Calculated properties

Calculations on monoclinic Ge2SSeSnTe (Cm, no. 8) with HSE (remark: doubtful: it relaxed to a cell whose proportions differ from the given one's by over 8%) yield an energy of mixing ΔE_mix (reference states: SnGe2SeTe2 and SnGe2SeS2, both in space group P3m1) of 14.42 meV/atom.